compound  symmetry  method  enthalpy of formation [eV per atom]
Hf2Cr3Co  C2/m  r2SCAN meta-GGA  -0.01
BaTi(PO4)2  P-3m1  r2SCAN meta-GGA  -2.95
LaZnAl2Si  I4mm  r2SCAN meta-GGA  -0.48
Ba2NdIrO6  Fm-3m  r2SCAN meta-GGA  -2.53
Nb2RhPt9  P4/mmm  r2SCAN meta-GGA  -0.47
Na3CeSm2S6  C2/m  r2SCAN meta-GGA  -2.10
KCdSbSe3  P2_1/m  r²SCAN+rVV10  -0.75
HoRu2Si2  I4/mmm  r2SCAN meta-GGA  -0.98
BaIn2CrF8  P-1  r²SCAN+U  -2.97
Sr2MgAl7  P-4m2  r2SCAN meta-GGA  -0.25
Ba2Pd4InGe3  P-4m2  r2SCAN meta-GGA  -0.67
nickel phosphorus trisulfide (NiPS3)  R-3  r²SCAN+rVV10  -0.43
NbPd5Cu2  I4/mmm  r2SCAN meta-GGA  -0.29
C16H20NiO10  P-1  r²SCAN+rVV10  -0.53
HfNi6Si4  P-6m2  r2SCAN meta-GGA  -0.64
Cs2Li2HfTe4  C222  r²SCAN+rVV10  -1.22
Sr2Ag6In  P-3m1  r2SCAN meta-GGA  -0.24
Ba2ZnSi  Amm2  r2SCAN meta-GGA  -0.34
Y3IrCu3  C2/m  r2SCAN meta-GGA  -0.39
VFe2Pd8  C2/m  r2SCAN meta-GGA  -0.19
La5Sn3C  P63/mcm  r2SCAN meta-GGA  -0.75
elpasolite Cs2LiGdBr6  -  r²SCAN+rVV10  -2.08
Ru2InSn  P4/mmm  r2SCAN meta-GGA  -0.08
Y3PtGa3Ge2  P-62m  r2SCAN meta-GGA  -0.91
Fe2RhAu  I4/mmm  r2SCAN meta-GGA  -0.05
Sr4Cu3In  Pmm2  r2SCAN meta-GGA  -0.13
Fe3RhIr  Cmcm  r2SCAN meta-GGA  -0.18
CaMg3Au  P21/m  r2SCAN meta-GGA  -0.37
PuTa6Cl18  R-3  r²SCAN+U  -1.68
Ca2NiPd2  Immm  r2SCAN meta-GGA  -0.50
MgTiRuRh  F-43m  r2SCAN meta-GGA  -0.59
ordered Zn4As2.5P0.5  F-43m  r2SCAN meta-GGA  -0.14